At the HSE06 ΔSCF on r2SCAN+rVV10 geometries level, a surface Al atom (bonded to 3 O, and to I of the adsorbate; 0.5 Å above the adsorbate-free surface's top heavy atom) beside reacted TiI4 (split into I3Ti (on Al and O) and I (on Al)) on clean α-Al2O3(0001) slab (θ = 0.73 nm⁻²) (remark: its lab check passed, but had no case like this; other products may be lower) shows a ΔEB(Al 2p3/2) relative to the substrate line of -0.88 eV.